Within DFT-r2SCAN, Nb6Cu7(20-25) surface (space group R-3m) is found to have a specific surface energy of 2.24 J/m^2.
The (010) surface of Sm2Ni2Hg (space group Cmmm) was studied in DFT-r2SCAN, where its E_ads of OH (r2SCAN) equals -1.84 eV, its energy of chlorine adsorption with the regularized-restored SCAN (r²SCAN) functional equals -2.76 eV and its r2SCAN adsorption energy of Cl relative to that of OH equals -0.922 eV.